Computed values

formula & symmetry & case & theory & remark & result \\
\hline
m-HfO$_{2}$ & - & Nb-N pair (Nb$_{Hf}$–N$_{i}$), charge +2, atom: Nb with 7 O at 2.03 to 2.19 Å and 1 N at 2.07 Å, part of the defect & PBEsol ΔSCF on r2SCAN geometries & such values missed their lab check, which had only other elements & Nb 3d core-level shift with respect to Nb_Hf in the +1 charge state -0.10 eV \\
Si & - & Zn-Ni pair (Zn$_{Si}$–Ni$_{i}$), charge -1, spin 1/2, about Cs symmetry & PBEsol on HSE06 geometries & - & total spin population on the Ni atoms 0.15 electrons; total spin population on the Si atoms 0.77 electrons; total spin population on the Zn atoms 0.08 electrons \\
SiH$_{3}$F surface species on NiSi(010) with Ni and Si in the outermost layer (axis lengths b < a < c) & - & - & r2SCAN+rVV10//rev-vdW-DF2 & the same calculation in rev-vdW-DF2 missed its lab check & energy of adsorption (negative = exothermic) -1.11 eV; formation energy w.r.t. HF(g) + SiH$_{4}$(g) + H$_{2}$(g) -2.26 eV \\
interstitial F in amorphous InGaZnO4 & - & mean over 3 sites with 2 In + 1 Zn around the defect's anion & HSE06 & a learned potential made the glass; not checked against measurements; a lower hop is often missed; one hop doesn't show how mobile it is & lowest single-jump migration energy of F (charge -1) 1.00 eV \\
2-atom magnesium cluster supported on bare β-Mo$_{2}$N(001) & - & lowest form found, unreacted with the surface & PBEsol & the same calculation in r2SCAN+rVV10 missed its lab check & energy released per atom when isolated adatoms aggregate into the cluster (positive if exothermic) 0.12 eV; single-atom removal energy, referenced to an isolated adatom on the surface 0.24 eV; formation energy per atom with respect to bulk metal -0.25 eV; cohesive energy per atom of the adsorbed cluster, including its bonding to the surface, vs. free atoms (positive = bound) 1.96 eV \\
TiSi$_{2}$ & #63 & Hf diffusion via vacancies, on Ti's site, paired with a vacancy of Ti, axes a < c < b & PBEsol on r2SCAN geometries & not checked against measurements & impurity–vacancy binding energy (positive if attractive) 0.05 eV \\
metal–ferroelectric–metal stack (P4mm PbZr$_{0.5}$Ti$_{0.5}$O$_{3}$ (001) film, NiAl (001) electrodes with Ni termination, short-circuited) & - & 17 cation planes thick, ending in (Zr,Ti)O2, ordered alloy, CsCl-type NiAl strained to fit the film, abrupt single-domain model & LDA on r2SCAN+rVV10 geometries & the same calculation in HSE06 missed its lab check; carriers spilled into the film in r2SCAN+rVV10, so barriers and fields reflect a pinned band edge, not the interface & electron barrier height for polarization directed away from the interface 1.03 eV; electron injection barrier at the electrode to which the polarization points -0.19 eV; Schottky barrier for holes Φ$_{Bp}$ (P away from the contact) 1.33 eV; Schottky barrier for holes Φ$_{Bp}$ (P toward the contact) 2.55 eV \\
Bi atom occupying an Ta site in amorphous TaC & - & mean over sites & PBEsol on r2SCAN geometries & not checked against measurements; a learned potential made the glass; some hops don't start from their lowest state; only 2 sites gave a value; sites were chosen for an easy hop of the host's atom & E$_{m}$ (hop into adjacent Ta vacancy) 0.79 eV \\
heavily bromine-doped ZnTe (F-43m, 1.1×10²¹ dopant atoms/cm³ on 6.25% of the tellurium sites) & - & periodic array of neutral dopants, at the undoped r2SCAN+rVV10 lattice, no spin-orbit coupling & LAK on r2SCAN geometries & not checked against measurements & height of the L valley above the bottom of the conduction band in the pure host 0.256 eV; change from undoped to doped in the band-edge-referenced energy of the L conduction valley 0.212 eV \\
zinc-blende BP & - & interstitial Al (Al$_{i}$), charge +2, 1 unpaired electron, no free-carrier scattering, 1e20 defects/cm³, 300 K, relaxation-time approximation & r2SCAN + T-matrix and Boltzmann transport & this method missed its lab check on dopants that give free carriers; leaves out scattering by the defect's spin or reorientation; the force constants are rough; sensitive to a small gap between the defect's levels & upper cutoff frequency for 50% of the cumulative phonon thermal conductivity 3.6 THz; phonon mean free path at 50% cumulative thermal conductivity 950 nm \\
clean AlN(000-1)-2×2 with Al adatoms & - & reaction Al(CH3)3(g) → Al(CH3)2* + CH3* (dissociative adsorption; Al(CH3)2 goes to the N rest atom and CH3 to the Al adatom) at an adatom and the nearest rest atom (bare Al and bare N), 1.00 nm² cell & RPBE//r2SCAN+rVV10 & r2SCAN+rVV10 missed its lab check on barriers; other bonds change too & reverse activation barrier E$_{a}$(rev) 2.54 eV \\
Pca2₁ Hf$_{0.5}$Zr$_{0.5}$O$_{2}$ with 12.5% Sc on cation sites, compensated by vacancies on 3.12% of O sites & - & (111) film at 0% biaxial strain, one quasi-random Hf14Zr14Sc4O62 cell, uniform polarization reversal through the tetragonal structure & r2SCAN+rVV10 & this method missed its lab check; real films switch at far lower fields & intrinsic switching field from the maximum slope of the energy path, forward 6.0 MV/cm; E$_{c}$,int from the path's maximum slope, backward direction 6.2 MV/cm \\
Rh & Fm-3m & K migration by the vacancy mechanism, on Rh's site, paired with a vacancy of Rh & optB86b-vdW on r2SCAN geometries & the same calculation in r2SCAN missed its lab check on differences between solutes & Q with thermal equilibrium vacancies 3.10 eV; Q at fixed vacancy concentration 1.05 eV \\
reaction Ru(CH3)Cp(CO)2* + O* → Ru(CH2)Cp(CO)2* + OH* on Ru(0001) precovered with 10.1 O per nm² & - & 1.59 nm² cell & r2SCAN+rVV10//rev-vdW-DF2 & the same calculation in rev-vdW-DF2 missed its lab check on clean surfaces' barriers; the barrier may be too high, as the path starts above the reactants' lowest state & activation energy relative to the separately adsorbed reactants 2.20 eV \\
adlayer of Cp on Al-terminated Ni$_{2}$Al$_{3}$(10-11) & - & 1.93 nm² cell & RPBE//rev-vdW-DF2 & not checked against measurements & ΔE$_{f}$ per adsorbate at 0.5 nm^-2 vs. CH$_{4}$(g) and H$_{2}$(g), mean 5.77 eV; ΔE$_{f}$ per adsorbate at 1.0 nm^-2 vs. CH$_{4}$(g) and H$_{2}$(g), mean 5.85 eV; ΔE$_{f}$ per adsorbate at 1.6 nm^-2 vs. CH$_{4}$(g) and H$_{2}$(g), mean 5.93 eV; ΔE$_{f}$ per adsorbate at 2.1 nm^-2 vs. CH$_{4}$(g) and H$_{2}$(g), mean 5.93 eV; ΔE$_{f}$ per adsorbate at 2.6 nm^-2 vs. CH$_{4}$(g) and H$_{2}$(g), mean 6.17 eV; ΔE$_{f}$ per adsorbate at 3.1 nm^-2 vs. CH$_{4}$(g) and H$_{2}$(g), mean 6.28 eV \\
rhombohedral BaTiO$_{3}$ & - & interstitial Mo (Mo$_{i}$) & DD-RSH-CAM & a lower state may be missing; less sure for a partly filled d or f shell; a charge may not be stable; the guest may have taken a host atom's site; this method missed its lab check & (5+/4+) charge transition level above the VBM 2.69 eV; (5+/4+) charge transition level below the CBM 2.50 eV; (4+/3+) charge transition level above the VBM 2.98 eV; (4+/3+) charge transition level below the CBM 2.21 eV; (3+/2+) charge transition level above the VBM 3.18 eV; (3+/2+) charge transition level below the CBM 2.01 eV \\
amorphous 2:3:1 indium-gallium-zinc oxide & - & O atom (bonded to 1 In and 3 Ga; to 1 In and 2 Ga without the defect; 2.55 Å from the defect) at an O vacancy with one H 5.5 Å away (charge +1; as H on metal; the missing O was bonded to 1 In and 2 Ga; the metals nearest to the vacant site are Ga at 1.8 Å, Ga at 2.1 Å, In at 2.3 Å, Ga at 2.8 Å and Ga at 3.3 Å) & LAK on r2SCAN geometries & such values missed their lab check; a learned potential made the glass & ¹⁷O quadrupolar coupling constant C_Q -2.16 MHz \\
amorphous 1:4:1 indium-gallium-zinc oxide & - & O atom (bonded to 3 Ga; 3.26 Å from the defect) at an O vacancy (charge +2; the missing O was bonded to 1 In, 1 Ga and 1 Zn; nearest metals Zn at 2.2 Å, In at 2.4 Å, Ga at 2.7 Å, Ga at 3.2 Å and Ga at 3.8 Å) & r2SCAN & not checked against measurements; a learned potential made the glass; without the cell's charged background, about 0.2 eV higher per unit of positive charge; with the core hole its sign may differ & initial-state contribution to the O 1s binding energy shift from the average over O atoms in the defect-free film -0.29 eV; initial-state O 1s core-level binding energy shift relative to the same atom in the defect-free structure 0.00 eV \\
monoclinic ZrO2 & P21/c & Ag on Zr's site, net spin 1 μB at charge +2 and 0 μB at charge +1, in a metastable form at charge +1 & r2SCAN & the same atoms are lower as another defect; one charge would lose its carrier to a band & mass-weighted atomic displacement between the relaxed +2 and +1 charge states 1.92 amu^½ Å; maximum atomic displacement between charge states +2 and +1 0.15 angstrom \\
inward diffusion of C at the Al-terminated γ-TiAl(110) surface & - & indices of the four-atom cell, 1.5 C atoms/nm², from its most stable site on the surface to that up to 2.15 Å deep & BEEF-vdW on rescaled rev-vdW-DF2 geometries & not checked against measurements & overall activation energy (no ZPE) 1.40 eV \\
GaSb & - & Fe atom occupying a Ga lattice site (Fe$_{Ga}$), charge -1, 4 unpaired electrons, no free-carrier scattering & r2SCAN + T-matrix and Boltzmann transport & this method missed its lab check on dopants that give free carriers; the defect's scattering is probably a little low; leaves out scattering by the defect's spin or reorientation & defect concentration giving Δκ$_{L}$/κ$_{L}$,0 = −10% at 300 K 1.5e+19 cm⁻³; defect concentration giving Δκ$_{L}$/κ$_{L}$,0 = −50% at 300 K 2.4e+20 cm⁻³ \\
atomic hydrogen adsorbed on the Ir(211) surface with 2.2 preadsorbed acetylacetonate ligands per nm² & - & 1.82 nm² cell, acac: acetylacetonate & rev-vdW-DF2 & - & d$_{min}$(H–Ir), adsorbate H to surface Ir 1.75 angstrom \\
Ta adatom on Mo(211) & - & - & transition-state theory on PBEsol with r2SCAN+rVV10's prefactor & the same calculation in r2SCAN+rVV10 missed its lab check on barriers & Γ$_{hop}$ per path in the second easiest direction at 25 °C 1.5e-35 s⁻¹; Γ$_{hop}$ per path in the second easiest direction at 100 °C 4.5e-26 s⁻¹; Γ$_{hop}$ per path in the second easiest direction at 250 °C 2.9e-15 s⁻¹; Γ$_{hop}$ per path in the second easiest direction at 400 °C 2.8e-09 s⁻¹ \\
fluorinated (-111) surface of monoclinic HfO$_{2}$ with 18.3 F atoms per nm² & - & reaction Hf* + 4 F* + Sn(acac)2(g) → Hf vacancy + HfF3(acac)(g) + SnF(acac)(g) at a top Hf atom (originally bonded to 6 F; already out on the surface, 6.3 Å from its lattice site), in a rebuilt form of the surface, 1.31 nm² cell & ωB97M-V//r2SCAN+rVV10 & r2SCAN+rVV10 missed its lab check on which materials etch; the surface has many rebuilt forms, and lower ones may exist; the surface is metastable, as it has a lower form & overall ΔE per removed atom 2.06 eV \\